Calculated properties

Formula  Symmetry  System  Method  Remark  Result
Cd3LiRbO4  No. 8  neutral Li_Cd center (site 3 of 3), 27-atom cell, from the pure elements  DFT (PBEsol)  -  formation energy 0.0 eV
Sn5Ge6C  No. 8  neutral Sn_Ge center (site 5 of 6), 36-atom cell, from the pure elements  DFT (PBEsol)  -  formation energy 0.1 eV
Ga7InTe2Se6  No. 1  neutral V_Ga center (site 1 of 7), 32-atom cell, from the pure elements  r²SCAN+D3(BJ)  doubtful: it includes the strain energy of another functional's geometry  formation energy 2.8 eV
CsLiI2  Immm  (100) surface, 11.7 Å film  DFT (r2SCAN)  -  surface energy 0.2 J/m2
SnZnTi2  No. 123  neutral V_Sn center, 32-atom cell  DFT (r2SCAN)  -  mean outward shift of the defect site's first shell of neighbours -0.061 Å; largest shift of a host atom 0.075 Å
CoPtGe  No. 156  -  DFT (PBEsol)  -  lowest optical phonon at the zone centre (negative if imaginary) 90.93 cm⁻¹
PbMn2Cl6  P-31m  (11-20) surface, 9.7 Å film  DFT (r2SCAN)  -  ionization potential 6.4 eV
InAl5As5Sb  Pm  Se substituting for As (site 2 of 5), 1 in 20  hybrid DFT (HSE06)  -  substitution energy 0.6 eV
chalcopyrite InCuSe2  No. 122  Co_In center, 1 in 10  SevenNet-0 (machine-learned potential)  -  substitution energy 1.4 eV
CuSrGe  No. 129  -  hybrid DFT (HSE06)  -  density of states within about 0.4 eV of the Fermi level 0.403 states/eV per atom
SnGe6SeS4Te2  No. 44  -  hybrid DFT (HSE06)  -  theoretical band gap 0.2 eV
Sr3In2P4  Pnnm  -  hybrid DFT (HSE06)  -  theoretical widest gap near the Fermi level 1.335 eV; theoretical gap between filled and empty levels 1.335 eV